Calculations on a neutral vacant Rb site (VRb) in Ge1 Rb1 Se3 Y1 in P2₁/m (Rb-rich limit) with r2SCAN+rVV10 yield an energy of formation of 3.2 eV. Calculations on a neutral vacant Pd site (VPd) in PdCrO₂ delafossite (Pd-rich limit) with r2SCAN+U yield an energy of formation of 1.6 eV. With r²SCAN, we obtain for a neutral Ga vacancy in Mg5Ga2 in Ibam (Ga-rich) an energy of formation of 1.4 eV. With r²SCAN, we obtain for a neutral vacant S site (VS) in Al1 Cu1 S4 Zn2 in I-42m (S-rich limit) an energy of formation of 3.9 eV. With r²SCAN, we obtain for a neutral S vacancy in Co8PdS8 in Fm-3m (site 24e at 0.25 0 0, S-rich) an energy of formation of 3.8 eV. With r2SCAN+rVV10, we obtain for a neutral Ba vacancy in Ba5P4 in Cmce (site 4a at 0 0 0, Ba-rich) an energy of formation of 3.0 eV. Calculations on a neutral vacant As site (VAs) in Ag1 As1 Ba1 in P6₃/mmc (As-rich limit) with r2SCAN+rVV10 (remark: ends as Ag on As's site beside a vacancy of Ag) yield an energy of formation of 3.0 eV. With r²SCAN, we obtain for a neutral vacant Al site (VAl) in Ta₃AlC₂ MAX phase (Al-rich limit) an energy of formation of 3.2 eV. With r²SCAN, we obtain for a neutral vacant B site (VB) in B6 Nb5 in Cmmm (under B-rich conditions, 4j site with fractional coordinates 0, 0.46, 0.5) an energy of formation of 1.5 eV. With r²SCAN, we obtain for a neutral V vacancy in SnV2O7 in Pa-3 (V-rich) an energy of formation of 12.1 eV. With r²SCAN, we obtain for a neutral vacant O site (VO) in LiNbO3-type ZnGeO₃ (O-rich limit) an energy of formation of 4.6 eV. With r²SCAN, we obtain for a neutral vacant Zn site (VZn) in Zn1 Zr2 in I4/mmm (Zn-rich limit) an energy of formation of 1.4 eV. With r2SCAN+rVV10, we obtain for a neutral vacant As site (VAs) in As1 Hg1 Sb1 in R3m (As-rich limit) an energy of formation of 1.1 eV. With r²SCAN, we obtain for a neutral vacant B site (VB) in γ-Na₂B₄O₇ (under B-rich conditions, 2i site with fractional coordinates 0.27, 0.11, 0.72) an energy of formation of 8.8 eV. Calculations on a neutral vacant Se site (VSe) in Ni₃In₂Se₂ shandite (Se-rich limit) with r²SCAN yield an energy of formation of 2.3 eV. With r²SCAN, we obtain for a neutral S vacancy in RhSbS in P213 (S-rich) an energy of formation of 3.2 eV.